YPd3Au4(100) surface [I4/mmm], 10.2 Å thick film
functional: r²SCAN
mean nearest-neighbour distance: 2.819 angstrom
slab thickness d between the centres of the outermost atoms: 8.562 angstrom
shortest interatomic distance: 2.771 angstrom

NbW2Mo(110) surface [Fm-3m], 11.2 Å thick film
functional: r²SCAN
mean nearest-neighbour distance: 2.706 angstrom
slab thickness d between the centres of the outermost atoms: 9.120 angstrom
shortest interatomic distance: 2.680 angstrom

PbSe(11-20) surface [P63/mmc], 6.3 Å thick film
functional: r²SCAN
mean nearest-neighbour distance: 2.998 angstrom
slab thickness d between the centres of the outermost atoms: 3.949 angstrom
shortest interatomic distance: 2.984 angstrom

Ru2CuAl3 [Pmma], (001) surface, 12.6 Å film
functional: r²SCAN
mean nearest-neighbour distance: 2.533 angstrom
slab thickness d between the centres of the outermost atoms: 10.54 angstrom
shortest interatomic distance: 2.512 angstrom

CeGaO3(100) surface [Pnma], 5.5 Å thick film
functional: GGA-PBEsol
mean nearest-neighbour distance: 2.004 angstrom
slab thickness d between the centres of the outermost atoms: 4.576 angstrom
shortest interatomic distance: 1.890 angstrom

GaS(001) surface [Pnnm], 10.9 Å thick film
functional: r²SCAN
mean nearest-neighbour distance: 2.251 angstrom
slab thickness d between the centres of the outermost atoms: 9.620 angstrom
shortest interatomic distance: 2.168 angstrom

DySI [Pmmn], sheet, 1 layer
functional: rVV10
remark: not the ground state; doubtful: the cells may be in different spin or electronic states, so their differences needn't come from the stated change
mean nearest-neighbour distance: 2.840 angstrom
length of lattice vector a: 4.230 angstrom
length of lattice vector b: 5.358 angstrom

La4Ag2O [I4/mmm], (100) surface, 12.4 Å film
functional: r²SCAN
mean nearest-neighbour distance: 2.691 angstrom
slab thickness d between the centres of the outermost atoms: 10.74 angstrom
shortest interatomic distance: 2.396 angstrom